| compound | space group | functional | result |
|---|---|---|---|
| MgZn2BeO4 | I-42m | DD-r²SCANH with spin-orbit coupling | calculated energy gap 5.38 eV |
| LiFeGe$_2$O$_6$ | C2/c | r²SCAN+U, with HSE06's ε∞ | low-frequency dielectric constant 10.5 |